At the r2SCAN+rVV10 level, Sc23CmTe12S24 (Pmm2) shows a modulus of rigidity of 33 GPa and a Young's modulus of elasticity of 83 GPa. At the r2SCAN level, the (10-1) surface of Ca2Bi2O7 (C2/c) (remark: may be polar) shows a surface energy γ of 1.00 J m⁻². According to r2SCAN, the (111) surface of WAlB (Cmcm) has an E_vac − EF of 4.41 eV. At the r2SCAN+rVV10 level, Al3YC3 (P63/mmc) shows a magnetic moment per atom of 0.00 μB per atom. According to r2SCAN, monoclinic molybdenum dioxide (remark: the magnetic order is undecided) has an energy gain of the FM state over the most stable alternative spin configuration of -3 meV per magnetic atom. At the derived from HSE06, and from the study of a defect (r2SCAN, against HSE06's band edges, with one trapped carrier's self-interaction removed) level, a Zr substitutional on Ta (Zr_Ta) in Ta2O5 (tantala) (C2/m) shows a depth of the dopant acceptor level from the nearest band edge of 0.77 eV. At the r2SCAN level, InScO2 (R-3m) shows a theoretical density of 5.57 g/cm^3, a formation energy with respect to competing phases of 95 meV/atom, a cohesive energy per atom of 5.73 eV/atom and a DOS at EF of 0.05 per eV per atom. According to r2SCAN, the (0001) surface plane of Ga2IrCa3Ba3 (P-62m) has a surface energy γ of 0.51 J m⁻². At the r2SCAN level, the (10-10) surface of SbSi6N7 (P31c) (against: Si) shows a semilocal ionisation potential IP = E_vac − EV of 5.46 eV and a semilocal electron affinity χ = E_vac − EC of 2.51 eV. At the r2SCAN level, Ti11Sc9Si12 (P-62m) shows a highest magnetic moment on any atom of 0.68 μB, a saturation magnetisation μ_0M_s of 0.15 T, a modulus of the electron spin polarization P(EF) of 15 % and an energy gain of the FM state over the most stable alternative spin configuration of 11 meV per magnetic atom. At the r2SCAN+rVV10 level, InCd2LiSe2S2 (Pmc21) shows a theoretical density of 4.65 g/cm^3, a formation energy with respect to competing phases of 26 meV/atom and a cohesive energy per atom of 3.21 eV/atom. According to the study of adsorption in HSE06 (starting from r2SCAN+rVV10's structures), the (110) surface plane of half-Heusler SnPtHf (slab: large) has a CO adsorption energy (HSE06) of -1.61 eV. At the r2SCAN level, Na6CrO8 (Pmn21) shows a bulk modulus B of 47 GPa. At the r2SCAN+rVV10 level, MgRb2Br4 (I4/mmm) shows a volume of 33.4 Å^3/atom. At the r2SCAN+rVV10 level, Ga2InRu (P42/mnm) shows a modulus of rigidity of 64 GPa and a Young's modulus of elasticity of 160 GPa. At the G0W0 from r2SCAN level, Be3Zn2MgTe6 (I-42d) (start: r²SCAN) shows a smallest direct quasiparticle gap from G0W0 on top of r2SCAN of 3.32 eV and a smallest vertical gap minus band gap by single-shot GW on r2SCAN orbitals of 0.02 eV.